DFT results

Compound & Space group & System & Theory & Remark & Local p-channel spin population (PAW-sphere projection) [electrons] \\
\hline
argutite (germanium dioxide) & - & (N(O) + N(O)) complex, charge +1, spin 1/2, about C1 symmetry, nucleus: N with 1 N at 1.44 Å and 3 Ge at 1.92 to 2.08 Å, part of the defect, 1.44 Å from the atom with the most spin & HSE & this charge is never the stable one & 0.060 \\
monoclinic gallium oxide & - & (S(O) + Va(Ga)) complex, charge 0, spin 1/2, on the Ga site with 4 O at a mean 1.84 Å and the O site with 3 Ga at a mean 1.87 Å, about C1 symmetry, nucleus: O with 3 Ga at 1.83 to 1.99 Å, 3.14 Å from the atom with the most spin & HSE & a lower, rearranged state exists & 0.018 \\
h-BN & P63/mmc & Mg on B's site, at the measured lattice, charge +1, spin 1, about C3v symmetry, nucleus: N with 3 B at 1.44 to 1.45 Å, 2.42 Å from the atom with the most spin, mean of 6 alike & HSE & - & 0.029 \\
monoclinic hafnium oxide & - & (Ba(Hf) + F(i)) complex, charge 0, spin 1/2, about C1 symmetry, nucleus: O with 2 Hf at 2.08 to 2.23 Å, 1 O at 2.33 Å and 1 Ba at 2.43 Å, with the most spin & HSE & a lower, rearranged state exists & 0.606 \\
monoclinic ZrO2 & P21/c & Ge on Zr's site next to interstitial F, charge 0, spin 1/2, about C1 symmetry, nucleus: O with 3 Zr at 2.06 to 2.14 Å, 2.49 Å from the atom with the most spin & HSE & a lower, rearranged state exists & 0.030 \\
α-alumina & R-3c & (Zn(Al) + H(i)) complex, charge +1, spin 1/2, about C1 symmetry, nucleus: O with 3 Al at 1.89 to 1.98 Å, with the most spin & HSE & - & 0.596 \\
wurtzite zinc oxide & P6_3mc & (N(O) + S(O)) complex, charge 0, spin 1/2, about Cs symmetry, nucleus: O with 4 Zn at 1.97 to 1.99 Å, 3.13 Å from the atom with the most spin, mean of 2 alike & HSE & - & 0.025 \\
zircon-type ZrSiO4 & - & (F(O) + Y(Zr)) complex, charge +1, spin 1/2, about C1 symmetry, nucleus: O with 1 Si at 1.67 Å, 1 Zr at 2.20 Å and 1 Y at 2.62 Å, with the most spin & HSE & - & 0.475 \\
wurtzite gallium nitride & P6_3mc & (Li(Ga) + Mg(Ga)) complex, charge -1, spin 1, about Cs symmetry, nucleus: N with 2 Ga at 1.92 Å, 1 Mg at 2.04 Å and 1 Li at 2.19 Å, with the most spin & HSE & - & 0.527 \\
zircon-type hafnium silicate & - & Cu(Hf), charge -1, spin 1, about C2v symmetry, nucleus: O with 1 Si at 1.63 Å, 1 Cu at 2.00 Å and 1 Hf at 2.14 Å, 2.0 Å from the atom with the most spin, mean of 2 alike & HSE & - & 0.205 \\
rutile tin dioxide & - & (Al(Sn) + F(O)) complex, charge +1, spin 1/2, about Cs symmetry, nucleus: O with 1 Al at 2.04 Å and 2 Sn at 2.24 Å, with the most spin & HSE & - & 0.698 \\
IGZO (InGaZnO4) & P2/m & (Hf(In) + Li(Zn)) complex, Ga and Zn ordered in rows, charge +1, spin 1/2, on the In site with 6 O at a mean 2.19 Å, about C1 symmetry, nucleus: O with 2 Ga at 1.91 to 2.11 Å and 2 Zn at 1.98 to 2.02 Å, 2.67 Å from the atom with the most spin & HSE & - & 0.042 \\
ordered Hf0.5Zr0.5O2 & Pc & (La(Hf) + Si(Hf)) complex, polar orthorhombic phase, Hf and Zr in alternate (001) planes, charge 0, spin 1/2, about C1 symmetry, nucleus: O with 1 O at 2.09 Å, 1 Hf at 2.14 Å and 2 Zr at 2.17 to 2.26 Å, with the most spin & HSE & a lower, rearranged state exists & 0.533 \\
wurtzite aluminum nitride & - & (Ge(Al) + Va(N)) complex, charge -3, spin 1/2, about Cs symmetry, nucleus: N with 3 Al at 1.79 to 1.81 Å, 2.72 Å from the atom with the most spin, mean of 2 alike & HSE & - & 0.061 \\
alpha-quartz SiO2 & P3221 & C on Si's site next to interstitial K, charge 0, spin 1/2, about C1 symmetry, nucleus: O with 1 C at 1.38 Å, 1 Si at 1.64 Å and 1 K at 2.80 Å, 1.38 Å from the atom with the most spin & HSE & - & 0.063 \\
A-type lanthanum oxide & - & (N(O) + Va(La)) complex, charge -3, spin 1/2, on the O site with 6 La at a mean 2.73 Å, about C1 symmetry, nucleus: N with 5 La at 2.42 to 2.77 Å, part of the defect and with the most spin & HSE & - & 0.540 \\
anatase TiO2 & I41/amd & Mn on Ti's site, charge 0, spin 3/2, about D2d symmetry, nucleus: O with 1 Mn at 1.90 Å and 2 Ti at 1.93 to 1.99 Å, 1.9 Å from the atom with the most spin, mean of 4 alike & HSE & - & -0.005 \\
tetragonal strontium titanate & - & Ru(Ti), charge 0, spin 1, about C1 symmetry, nucleus: O with 1 Ru at 1.90 Å, 1 Ti at 2.07 Å and 3 Sr at 2.65 to 2.77 Å, 1.9 Å from the atom with the most spin & HSE & some of the distortion may be the host's own & 0.147 \\